GaAlAsBi (space group P3m1) was studied in r²SCAN (remark: metallic, and in good metals electrons carry most of the heat; the lattice part leaves out scattering by electrons, so may be too high), where its lowest ω_opt(Γ) (< 0 if imaginary) equals 28.59 cm-1, its mean phonon thermal conductivity κ_ph at a temperature of 300 K equals 8.783 W/m·K, its lattice thermal conductivity perpendicular to the c axis at room temperature equals 10.62 W/m·K and its mean κ_lat of the monoisotopic crystal at room temperature equals 8.825 W/m·K.
Within r²SCAN, monoclinic ordered Sr0.2Ca0.8O (space group No. 12) ((001) biaxial strain, ε = +0.8%) is found to have a lowest ω_opt(Γ) (< 0 if imaginary) of 130.0 cm-1, an ε_∞ (isotropic average) of 3.523 and an orientationally averaged refractive index in the long-wavelength limit of 1.877.